DFT results

Calculations on Y₄PtSe₂S (space group P2/m) with r²SCAN yield a ⟨q_Bader⟩(Y) of 1.78 e, a ⟨q_Bader⟩(Pt) of -2.41 e, a ⟨q_Bader⟩(Se) of -1.53 e and a ⟨q_Bader⟩(S) of -1.64 e.
Calculations on Ca₃MgNb₂O₉ (space group P2₁/c) with r²SCAN yield a ⟨q_Bader⟩(Ca) of 1.60 e, a ⟨q_Bader⟩(Mg) of 1.76 e, a ⟨q_Bader⟩(Nb) of 2.83 e and a ⟨q_Bader⟩(O) of -1.36 e.
With r²SCAN, we obtain for olivine-type cadmium orthogermanate (space group Pnma) a ⟨q_Bader⟩(Cd) of 1.35 e, a ⟨q_Bader⟩(Ge) of 2.39 e and a ⟨q_Bader⟩(O) of -1.27 e.
Calculations on ScCu₅In₇ (space group Imm2) with r²SCAN yield a ⟨q_Bader⟩(Sc) of 1.43 e, a ⟨q_Bader⟩(Cu) of -0.24 e and a ⟨q_Bader⟩(In) of -0.03 e.
Calculations on CaGa2S4 (space group Cccm) with r²SCAN yield a ⟨q_Bader⟩(Ca) of 1.59 e, a ⟨q_Bader⟩(Ga) of 1.32 e and a ⟨q_Bader⟩(S) of -1.06 e.
With r²SCAN, we obtain for SrZrPt₂Zn₂ (space group P-3m1) a ⟨q_Bader⟩(Sr) of 1.42 e, a ⟨q_Bader⟩(Zr) of 1.74 e, a ⟨q_Bader⟩(Pt) of -1.59 e and a ⟨q_Bader⟩(Zn) of 0.01 e.
Calculations on Nb₁₄WIn (space group P4/mmm) with r²SCAN yield a ⟨q_Bader⟩(Nb) of 0.12 e, a ⟨q_Bader⟩(W) of -0.94 e and a ⟨q_Bader⟩(In) of -0.77 e.
With r²SCAN, we obtain for CaAlSn (space group P6₃/mmc) a ⟨q_Bader⟩(Ca) of 1.35 e, a ⟨q_Bader⟩(Al) of 0.56 e and a ⟨q_Bader⟩(Sn) of -1.91 e.
With r²SCAN, we obtain for Sc₄Pd₂CuZn (space group R-3m) a ⟨q_Bader⟩(Sc) of 1.54 e, a ⟨q_Bader⟩(Pd) of -1.92 e, a ⟨q_Bader⟩(Cu) of -1.29 e and a ⟨q_Bader⟩(Zn) of -1.06 e.
With r²SCAN, we obtain for AuZr₄S₈ (space group F-43m) a ⟨q_Bader⟩(Au) of 0.30 e, a ⟨q_Bader⟩(Zr) of 2.14 e and a ⟨q_Bader⟩(S) of -1.11 e.
Calculations on Mg₃Ni₄As₄ (space group Immm) with r²SCAN yield a ⟨q_Bader⟩(Mg) of 1.66 e, a ⟨q_Bader⟩(Ni) of -0.16 e and a ⟨q_Bader⟩(As) of -1.08 e.
Calculations on ZrNbCu₂Si₄ (space group P4mm) with r²SCAN yield a ⟨q_Bader⟩(Zr) of 1.46 e, a ⟨q_Bader⟩(Nb) of 1.02 e, a ⟨q_Bader⟩(Cu) of -0.24 e and a ⟨q_Bader⟩(Si) of -0.50 e.
With r²SCAN+U, we obtain for BaNpO₃ (space group Pnma) a ⟨q_Bader⟩(Ba) of 1.57 e, a ⟨q_Bader⟩(Np) of 2.47 e and a ⟨q_Bader⟩(O) of -1.34 e.
With r²SCAN+rVV10, we obtain for Cs₂ThBr₆ (space group P-3m1) a ⟨q_Bader⟩(Cs) of 0.87 e, a ⟨q_Bader⟩(Th) of 2.44 e and a ⟨q_Bader⟩(Br) of -0.70 e.
With r²SCAN+rVV10, we obtain for LiAgBr₂ (space group P-4m2) a ⟨q_Bader⟩(Li) of 0.90 e, a ⟨q_Bader⟩(Ag) of 0.48 e and a ⟨q_Bader⟩(Br) of -0.69 e.
With r²SCAN+rVV10, we obtain for NaAgCa₂Br₆ (space group R3) a ⟨q_Bader⟩(Na) of 0.87 e, a ⟨q_Bader⟩(Ag) of 0.54 e, a ⟨q_Bader⟩(Ca) of 1.57 e and a ⟨q_Bader⟩(Br) of -0.76 e.
With r²SCAN+U, we obtain for barium cobalt vanadate (space group I4₁/acd) a ⟨q_Bader⟩(Ba) of 1.64 e, a ⟨q_Bader⟩(Co) of 1.47 e, a ⟨q_Bader⟩(V) of 2.26 e and a ⟨q_Bader⟩(O) of -1.14 e.
Calculations on ordered HgTe₀.₂Se₀.₈ (space group P3m1) with r²SCAN+rVV10 yield a ⟨q_Bader⟩(Hg) of 0.38 e, a ⟨q_Bader⟩(Te) of -0.16 e and a ⟨q_Bader⟩(Se) of -0.44 e.
Calculations on zinc indium sulfide (space group R3m) with r²SCAN+rVV10 yield a ⟨q_Bader⟩(Zn) of 0.96 e, a ⟨q_Bader⟩(In) of 1.38 e and a ⟨q_Bader⟩(S) of -0.93 e.
Calculations on Pd₂Ag₃ (space group P4/mmm) with r²SCAN yield a ⟨q_Bader⟩(Pd) of -0.14 e and a ⟨q_Bader⟩(Ag) of 0.09 e.
Calculations on C₁₄H₁₂N₆O₆Zn (space group P2₁/c) with r²SCAN+rVV10 yield a ⟨q_Bader⟩(Zn) of 1.39 e, a ⟨q_Bader⟩(C) of 0.57 e, a ⟨q_Bader⟩(O) of -1.26 e, a ⟨q_Bader⟩(N) of -1.00 e and a ⟨q_Bader⟩(H) of 0.35 e.
With r²SCAN+U, we obtain for Ca2Fe2O7 (space group Imma) a ⟨q_Bader⟩(Ca) of 1.61 e, a ⟨q_Bader⟩(Fe) of 2.02 e and a ⟨q_Bader⟩(O) of -1.04 e.
With r²SCAN, we obtain for InSn4 (space group Immm) a ⟨q_Bader⟩(In) of 0.11 e and a ⟨q_Bader⟩(Sn) of -0.03 e.
With r²SCAN, we obtain for MnAu₆Sn (space group P4/mmm) a ⟨q_Bader⟩(Mn) of 1.10 e, a ⟨q_Bader⟩(Au) of -0.31 e and a ⟨q_Bader⟩(Sn) of 0.75 e.
With r²SCAN, we obtain for La₄Zn₇Ge₆ (space group C2/m) a ⟨q_Bader⟩(La) of 1.41 e, a ⟨q_Bader⟩(Zn) of 0.07 e and a ⟨q_Bader⟩(Ge) of -1.02 e.
With r²SCAN, we obtain for Ba₆Ag₂AuO (space group P2₁/c) a ⟨q_Bader⟩(Ba) of 1.04 e, a ⟨q_Bader⟩(Ag) of -1.64 e, a ⟨q_Bader⟩(Au) of -1.47 e and a ⟨q_Bader⟩(O) of -1.51 e.
With r²SCAN+rVV10, we obtain for LiTl(IO₃)₄ (space group P-1) a ⟨q_Bader⟩(Li) of 0.92 e, a ⟨q_Bader⟩(Tl) of 1.76 e, a ⟨q_Bader⟩(I) of 2.72 e and a ⟨q_Bader⟩(O) of -1.13 e.
Calculations on Ca6Al3Si8N18 (space group P1) with r²SCAN yield a ⟨q_Bader⟩(Ca) of 1.51 e, a ⟨q_Bader⟩(Al) of 2.49 e, a ⟨q_Bader⟩(Si) of 3.16 e and a ⟨q_Bader⟩(N) of -2.33 e.
Calculations on K₂Sc₂USe₆ (space group C2/m) with r²SCAN+rVV10 yield a ⟨q_Bader⟩(K) of 0.81 e, a ⟨q_Bader⟩(Sc) of 1.81 e, a ⟨q_Bader⟩(U) of 1.99 e and a ⟨q_Bader⟩(Se) of -1.21 e.
With r²SCAN+U, we obtain for KBa₂V₂F₁₁ (space group C2/m) a ⟨q_Bader⟩(K) of 0.94 e, a ⟨q_Bader⟩(Ba) of 1.74 e, a ⟨q_Bader⟩(V) of 2.09 e and a ⟨q_Bader⟩(F) of -0.78 e.
With r²SCAN, we obtain for Sc₅ZrN₄ (space group C2/m) a ⟨q_Bader⟩(Sc) of 1.21 e, a ⟨q_Bader⟩(Zr) of 1.99 e and a ⟨q_Bader⟩(N) of -2.01 e.
With r²SCAN, we obtain for TiNi₂Ir (space group P4/mmm) a ⟨q_Bader⟩(Ti) of 1.54 e, a ⟨q_Bader⟩(Ni) of -0.21 e and a ⟨q_Bader⟩(Ir) of -1.11 e.